cubic K2SeBr6 in Fm-3m
functional: DFT-PBE
ΔHf: -1.00 eV atom⁻¹

nickelous bromide (NiBr2) in R-3m
functional: PET-OMat-S (machine-learned potential)
remark: doubtful: it includes the strain energy of another functional's geometry
ΔHf: -0.52 eV atom⁻¹
measured: formation enthalpy -212.1 kJ/mol (298.15 K)

AgFeGe4 in I4/mcm
functional: DFT-PBE
ΔHf: 0.08 eV atom⁻¹

Fe2Cr2TiZr in Amm2
functional: DFT-PBE
ΔHf: -0.17 eV atom⁻¹

ZnSO4 in Pnma
functional: DFT-PBEsol
ΔHf: -1.52 eV atom⁻¹
measured: formation enthalpy -1.69 eV/atom (orthorhombic)

CdMoTa2 in Fm-3m
functional: DFT (r2SCAN)
ΔHf: 0.25 eV atom⁻¹

BiSbSe3 in R3m
functional: PET-OMAD-S (machine-learned potential)
ΔHf: 0.01 eV atom⁻¹

Al2Cu9Ru in P-3m1
functional: DFT (r2SCAN)
ΔHf: -0.02 eV atom⁻¹

ReWS2Te2 in P-6m2
functional: PET-OMat-S (machine-learned potential)
remark: doubtful: it includes the strain energy of another functional's geometry
ΔHf: -0.24 eV atom⁻¹

MnAu2ScO4 in P-3m1
functional: DFT-PBE
ΔHf: -1.63 eV atom⁻¹

Pt3S2Se4 in C2/m
functional: PBE+D3(BJ)
ΔHf: -0.40 eV atom⁻¹

In4PAs3 in P-43m
functional: DFT-PBEsol
ΔHf: -0.19 eV atom⁻¹

TiSnBa2O6 in P4/mmm
functional: DFT-PBEsol
ΔHf: -2.76 eV atom⁻¹

ScAlO3 in R3c
functional: DFT (LDA)
ΔHf: -3.63 eV atom⁻¹

HgInS in P4/mmm
functional: PET-MAD-S 1.6 (machine-learned potential)
ΔHf: 0.09 eV atom⁻¹

TiZrSi2 in Cmmm
functional: DFT (r2SCAN)
ΔHf: -0.51 eV atom⁻¹

SnHfW2S8 in C2/m
functional: PET-MAD-S 1.6 (machine-learned potential)
ΔHf: -0.87 eV atom⁻¹

Y2Sc5N7 in R-3m
functional: PET-MAD-S 1.6 (machine-learned potential)
ΔHf: -2.11 eV atom⁻¹

Co3Hf3GeSi2 in P-6
functional: AM05
ΔHf: -0.83 eV atom⁻¹

InScN2 in C2/m
functional: DFT (LDA)
ΔHf: -1.34 eV atom⁻¹

Al2GaN2As in I-4m2
functional: DFT (LDA)
ΔHf: -0.69 eV atom⁻¹

RuNiGeSi in Pmn21
functional: DFT (r2SCAN)
ΔHf: -0.44 eV atom⁻¹

CsTlAs2F12 in P-1
functional: PET-MAD-S 1.6 (machine-learned potential)
ΔHf: -2.52 eV atom⁻¹

Ni8GeSi7 in Pm
functional: SevenNet-0 (machine-learned potential)
ΔHf: -0.49 eV atom⁻¹

AgCo in R-3m
functional: DFT-PBEsol
ΔHf: 0.45 eV atom⁻¹

SnGeSeTe in R3m
functional: r2SCAN+rVV10+SOC
remark: doubtful: it includes the strain energy of another functional's geometry
ΔHf: -0.20 eV atom⁻¹

Ni2CoFe5B8 in Pm
functional: MACE-MPA-0 (machine-learned potential)
ΔHf: -0.33 eV atom⁻¹

WNb6C2N5 in P3m1
functional: DFT-PBEsol
ΔHf: -0.95 eV atom⁻¹

Na2Cs2Sb2O5 in Cm
functional: MACE-MPA-0 (machine-learned potential)
ΔHf: -1.59 eV atom⁻¹

Cu4GaNbO8 in I-4m2
functional: DFT (r2SCAN)
ΔHf: -1.44 eV atom⁻¹

Bi2Lu in Cmce
functional: MACE-MPA-0 (machine-learned potential)
ΔHf: -0.42 eV atom⁻¹

Cu4SiCO6 in C2
functional: WC
ΔHf: -0.98 eV atom⁻¹